Simulation summary

r2SCAN (our DFT code, on a learned potential's structure) predicts that the (11-21) grain boundary of ruthenium has a specific resistance of 0.4112 fΩ m².
PET-MAD (a learned potential) predicts that a 3-fold supercell of the Cu Σ27(115) boundary doped interstitially with S at site 1 has an E_seg per defect of -0.435 eV, a γ_GB of 0.639 J/m^2 and a grain boundary expansion of 0.544 Å.
r2SCAN (VASP, relaxed) predicts that substitutional B on Si site 8 of plane 4, with 4 Si nearest neighbors, in wide sample 7 of an amorphous Ti0.50Si0.50 contact to Si has an energy of segregation from the bulk of -0.402 eV, a change in n-type Schottky barrier height of 0.371 eV and a dopant-induced volume change of -12.4 Å^3.
PET-MAD (a learned potential, unrelaxed) gives sample 16 of silicon contacted by amorphous Ti0.50Si0.50 with the Si atom at site 4 of plane 2 (adjacent to 3 Ti and 3 Si) replaced by Sb an energy of segregation from the bulk of -0.956 eV.
PET-MAD (a learned potential, unrelaxed) predicts that the As impurity occupying the Si site with 2 Ge and 2 Si neighbours on the film side of the interface between Si0.5Ge0.5 and amorphous Ti0.50(Si,Ge)0.50 (site 1, sample 11) has an energy of segregation from the bulk of -0.624 eV.